First-principles data

Within DFT-r2SCAN, an In atom (bonded to 6 O; 2.54 Å from the defect) at interstitial H (charge +1; as a hydroxyl; nearest metals In at 2.5 Å, In at 2.7 Å, Ga at 2.7 Å, Ga at 2.9 Å and In at 3.1 Å) in InGaZnO4 in the amorphous state (remark: such values missed their lab check, which had only other elements; a learned potential made the glass) is found to have an indium-115 quadrupolar coupling C_Q of 110 MHz and a η (EFG) of 0.82.